Calculations on a Mo atom occupying a Zn lattice site in wurtzite zinc oxide (net magnetization 1 μB (q = +3), 2 μB (q = +2)) with HISS (remark: such values missed their lab check) yield a photoluminescence linewidth at 0 K for recombination of a conduction-band electron with the defect in charge state +3 of 0.52 eV.
Calculations on an H atom (neighbours Ga at 1.59 Å (which has 3 O), Ga at 2.09 Å (3 O); nearest O at 2.56 and 2.56 Å) at an O vacancy holding one H (charge 0; as H on metal; the missing O was bonded to 2 Ga and 2 Zn; nearest metals Ga at 1.8 Å, Ga at 2.1 Å, Zn at 2.5 Å, Zn at 2.9 Å and Zn at 2.9 Å) in amorphous In-Ga-Zn oxide (In:Ga:Zn = 1:3:6) with HSE06 on r2SCAN geometries (remark: not checked against measurements; a learned potential made the glass; this form is never the stable one in HSE06) yield an isotropic ¹H HFCC of 23.5 MHz, a ¹H HFCC (smallest-magnitude principal component) of 18.1 MHz, an intermediate-magnitude principal value of the ¹H hyperfine tensor of 19.0 MHz and a ¹H hyperfine interaction along the principal axis of strongest coupling of 33.3 MHz.
With r2SCAN+rVV10, we obtain for a Cl atom (bonded to Zr; one of 4 alike) of intact adsorbed ZrCl4 on AlN(10-10) surface with every topmost Al capped by one OH and every topmost N by one H (adsorption density 1.08 nm⁻²) (remark: the surface is metastable, as it has a lower form) a Cl–Zr bond length of 2.36 angstrom and a height h above the top non-H atom of the adsorbate-free slab of 3.1 angstrom.
With a mean-field microkinetic model on rev-vdW-DF2 (worse than guessing on published processes), we obtain for thermal ALD of CuAl on Al/Cu-terminated η2-CuAl(001) (axes b < c < a) from [CuCl]3, then AlI3, then H2 (doses: 10 Pa for 2 s then 100 Pa for 10 s then 100 Pa for 10 s, with 5 s purges) (remark: this model missed its lab check; growth may be false or begin too cold, as the functionals may put it too far downhill; growth from the precursor alone may be false; saturation is unsure, as dense layers rebuild the surface; by-products leave only because the model's crowding weakens their binding; self-limited growth, off the film's composition) a net areal density of Al atoms added per cycle at 400 °C of 0.00 atoms/nm² and a net areal density of Cu atoms added per cycle at 400 °C of 10 atoms/nm².
With PBEsol on r2SCAN+rVV10 geometries, we obtain for the 180° domain wall on (11-20) in wurtzite Zn0.750Be0.250O (the armchair inversion boundary, one random arrangement of 240 sites) (remark: not checked against measurements) a domain-wall energy of 212 mJ/m² and an average activation energy per unit wall area for moving a flat domain wall by one step of 174 mJ/m².
Calculations on the reaction CH2C* → CHC* + H* on Ni/Si-terminated NiSi(010) (axes b < a < c) with rev-vdW-DF2 (remark: not checked against measurements) yield a reaction energy relative to isolated adsorbed species, without coadsorbate interactions of 0.66 eV.
With HSE, we obtain for a Hf atom occupying a Ga lattice site adjacent to a Ga monovacancy in monoclinic gallium oxide (charge -1, spin 1/2, on the Ga site with 4 O at a mean 1.84 Å and the Ga site with 4 O at a mean 1.84 Å, about Cs symmetry, nucleus: Ga with 4 O at 1.83 to 1.86 Å, 4.28 Å from the atom with the most spin) (remark: this charge is never the stable one) a ⁶⁹Ga nuclear quadrupole coupling eQV_zz/h of 15.5 MHz, a quadrupolar asymmetry parameter η_Q of 0.86 and a N↑ − N↓ in the atom's Voronoi cell of 0.000 electrons.
With LAK on r2SCAN geometries, we obtain for a Zn atom (bonded to 4 O at 1.89 to 2.05 Å) in amorphous Ga-Zn mixed oxide with a molar Ga-to-Zn ratio of 1:2 (quenched, defect-free, sample ID 5) (remark: such values missed their lab check; a learned potential made the glass) a C_Q(⁶⁷Zn) of -22.2 MHz.
Calculations on the acac-release step BH2OC(CH3)(CHC(CH3)(O))* ⟶ acac* + BH2* at the Ir(100) surface (acac: acetylacetonate) with harmonic transition-state theory on RPBE//rev-vdW-DF2 (remark: a bond is so stretched that an adsorbate may be little more than its pieces; a lower, chelated state may have been missed; the barrier may be far too high, as the path may not begin at the reactant's lowest pose; a reactant or product has no intact minimum; further bonds break past the saddle) yield a lg(k_fwd/s⁻¹) at 200 °C of 1.5, a lg(k_fwd/s⁻¹) at 300 °C of 3.6 and a lg(k_fwd/s⁻¹) at 400 °C of 5.1.
Calculations on a S atom occupying an O lattice site adjacent to a Sn atom occupying a Si lattice site in α-quartz silica (net magnetization 1 μB (q = +1), 0 μB (q = 0)) with DD-r2SCAN yield a ΔQ (+1/0) of 4.91 amu^½ Å and a max. atomic displacement, +1/0 of 0.35 angstrom.
With r²SCAN, we obtain for N migration by the interstitial mechanism in Ag (space group Fm-3m) (at the highest saddle for diffusion in three dimensions, N next to 4 Ag) (remark: rough, from a coarse k-mesh) a V_rel of 11.0 Å³.
Calculations on gaseous GeCl2(OH2) (name: aquadichlorogermanium) with G0W0@ωB97X-D3(BJ)//ωB97X-D3(BJ) yield an E_B of occupied level 7 (numbered from the HOMO, degenerate levels grouped) of 14.4 eV, an E_B of occupied level 8 (numbered from the HOMO, degenerate levels grouped) of 16.2 eV and an E_B of occupied level 9 (numbered from the HOMO, degenerate levels grouped) of 17.6 eV.
Calculations on the band of the C-H stretch of CH2 bonded to C and two Mo (the higher in wavenumber of 2 such; one mode per cell) at the reacting site after the step Et* → CH2=CH2* + H* (earlier: Et is adsorbed alone) on adsorbate-free Mo(110) (1.1 nm² surface cell) with GGA-PBEsol (remark: not checked against measurements; the product may have lower forms) yield an integrated IR absorption intensity per cell, polarised along the surface normal of 0.4 km/mol.
Calculations on a Sn atom occupying a Ga lattice site adjacent to an As monovacancy in zinc-blende gallium arsenide (total magnetization (μB): 1 for q = +1, 0 for q = 0, metastable minimum for q = +1) with HSE (remark: one charge is never the lowest (negative U)) yield a ΔQ (+1/0) of 7.76 amu^½ Å and a max. atomic displacement, +1/0 of 0.53 angstrom.
With LDA + Kubo-Greenwood on PBEsol geometries, we obtain for nitrogen atoms inserted at random interstitial positions in cobalt monosilicide (space group P213) (6.2 defects per 100 lattice sites, initialized ferromagnetically, no phonons, orientationally averaged) (remark: not checked against measurements; unreliable and perhaps mostly an artifact, as the method gives even the perfect crystal a sizable resistivity; the host has few or slow carriers, so it may be off severalfold) a single-spin-channel residual resistivity ρ_0 (spin parallel to the initial magnetisation) of 790 micro-ohm cm and a residual resistivity ρ_↓ of the spin channel antiparallel to the initial magnetic moments of 790 micro-ohm cm.
Calculations on the reaction CH3OH* → CH2OH* + H* on Ru(10-15) precovered with 1.8 (EtCp) per nm² (1.69 nm² cell) with harmonic transition-state theory on r2SCAN+rVV10//rev-vdW-DF2 (remark: the same calculation in rev-vdW-DF2 missed its lab check on clean surfaces' barriers; any barrier to entering the layer is left out) yield a log10 of the unblocked reaction probability per gas-surface encounter at 300 °C (no blocking by the layer) of -0.4.
With HSE06 on r2SCAN geometries, we obtain for a Zn atom (bonded to 5 O; to 4 O without the defect; 3.19 Å from the defect) at interstitial H (charge -1; as a hydroxyl; nearest metals Ga at 2.3 Å, Zn at 2.4 Å, Ga at 2.6 Å, Ga at 3.1 Å and Zn at 3.2 Å) in amorphous Ga-Zn oxide (Ga:Zn = 5:1) (remark: such values missed their lab check; a learned potential made the glass; metals trap two of the electrons) a C_Q(⁶⁷Zn) of 13.8 MHz.
Calculations on the dissociation step SiC(CH3)(NCH3)2(ad) → MeC(NMe)2(ad) + Si(ad) on Co(0001) (Me-amd: N,N'-dimethylacetamidinate) with rev-vdW-DF2 (remark: not checked against measurements) yield a reaction energy relative to isolated adsorbed species, without coadsorbate interactions of -0.90 eV.
Calculations on a Si atom (bonded to 1 H at 1.47 Å, 2 O at 1.61 to 1.62 Å and 1 N at 1.72 Å; 1.9 Å from the defect's centre; 4.6 Å into the amorphous Si4O5N2 from the other interface) at an O vacancy (charge +1; spin moment 1 μB; 4.7 Å into the amorphous Si4O5N2 from the interface) in a stack of (001)Si/Si4O5N2 structure with r2SCAN ΔSCF on HSE06 geometries (remark: atoms' shifts narrowly missed their lab check; one small model of the interface; the mean of any spin-split line; atoms move off their sites; a bond of the stack has broken; the frozen core made Si's shifts 12% too large in test molecules) yield an E_B(Si 2p, with defect) − E_B(Si 2p, same atom without defect) of -0.71 eV.
Calculations on a Ti atom occupying an Al lattice site in cubic aluminum antimonide (charge state -1, 2 unpaired electrons, free-carrier scattering neglected, defect concentration 1 × 10²⁰ cm⁻³, T = 300 K, RTA) with PBEsol (partly with r2SCAN force constants) + T-matrix and Boltzmann transport (remark: the same calculation in r2SCAN missed its lab check on dopants that give free carriers; the defect's scattering is probably a little low; leaves out scattering by the defect's spin or reorientation) yield a frequency at which the cumulative κ_L reaches 50% of its total of 1.1 THz and a MFP below which phonons contribute 50% of the lattice thermal conductivity of 370 nm.
Calculations on a vacancy of Sn in rutile SnO2 (space group P42/mnm) (net spin 1 μB at charge -1 and 2 μB at charge -2, in a metastable form at charge -1) with HSE (remark: may be a broken-symmetry spin state; one charge is never the lowest (negative U); the carrier changes its orbital on the way; such barriers missed their lab check, and real ones can be far lower) yield a classical barrier for electron capture at charge state -1 (configuration-coordinate diagram) of 0.00 eV, a Marcus electron-capture barrier, q = -1 of 0.00 eV and an activation barrier for capture of a hole at charge -2, Marcus model of 0.08 eV.
With r²SCAN, we obtain for an In atom occupying a Hf lattice site in o-hafnium oxide (space group Pca21) (net magnetization 2 μB (q = +1), 1 μB (q = 0)) (remark: the same atoms are lower as another defect; one charge would lose its carrier to a band; the host itself traps this carrier about as well; this method missed its lab check) an E(+1/0) - E_VBM of -0.11 eV and an E_CBM - E(+1/0) of 5.05 eV.
Calculations on an extra Fe atom in amorphous Si3N4 (charge -1, Fermi level at mid-gap, mean over cells' lowest sites) with PBEsol on r2SCAN geometries (remark: not checked against measurements; a learned potential made the glass; the guest binds to a flaw of the glass in some cells; this method may prefer other sites) yield an insertion energy relative to bulk Fe of 2.16 eV and an E_sol vs. isolated Fe atom of -3.50 eV.
With r²SCAN, we obtain for an In atom (bonded to 5 O; 3.88 Å from the defect) at interstitial H (charge -1; as a hydroxyl; nearest metals Zn at 2.4 Å, In at 2.5 Å, Zn at 2.7 Å, In at 2.9 Å and In at 3.0 Å) in amorphous In-Ga-Zn oxide (In:Ga:Zn = 2:1:2) (remark: not checked against measurements; a learned potential made the glass; it may ionize in a larger cell; metals trap two of the electrons, and in HSE06 such forms are almost never as stable as charge +1; without the cell's charged background, about 0.2 eV higher per unit of positive charge; with the core hole its sign may differ) an initial-state In 1s core-level binding energy shift relative to the In average in the defect-free film of 0.39 eV and an In 1s binding energy shift in the initial-state approximation, relative to the same atom without the defect of -0.06 eV.